Computed values

tetragonal Pt₁₂In₃Bi (P4/mmm) / r²SCAN / plasma energy: 2.56 eV / Fermi-surface rms average of vF: 2.81 ×10⁵ m/s / figure of merit ρ0λ: 23.2 ×10⁻¹⁶ Ω m² / minimum unscreened plasma frequency: 1.68 eV / largest principal plasma frequency: 2.90 eV / ρλ along the most favorable axis: 18.4 ×10⁻¹⁶ Ω m²
tetragonal MgAuZn₂ (I-4m2) / r²SCAN / plasma energy: 7.65 eV / Fermi-surface rms average of vF: 12.6 ×10⁵ m/s / figure of merit ρ0λ: 10.9 ×10⁻¹⁶ Ω m² / minimum unscreened plasma frequency: 6.87 eV / largest principal plasma frequency: 8.02 eV / ρλ along the most favorable axis: 10.3 ×10⁻¹⁶ Ω m²
Ru2CrGa (P4/mmm) / r²SCAN / plasma energy: 2.81 eV / Fermi-surface rms average of vF: 3.19 ×10⁵ m/s / figure of merit ρ0λ: 24.6 ×10⁻¹⁶ Ω m² / minimum unscreened plasma frequency: 0.94 eV / largest principal plasma frequency: 3.38 eV / ρλ along the most favorable axis: 17.3 ×10⁻¹⁶ Ω m²
hexagonal Ti₄AuZnN₂ (P-6m2) / r²SCAN / plasma energy: 2.69 eV / Fermi-surface rms average of vF: 3.15 ×10⁵ m/s / figure of merit ρ0λ: 22.3 ×10⁻¹⁶ Ω m² / minimum unscreened plasma frequency: 1.79 eV / largest principal plasma frequency: 3.05 eV / ρλ along the most favorable axis: 17.3 ×10⁻¹⁶ Ω m²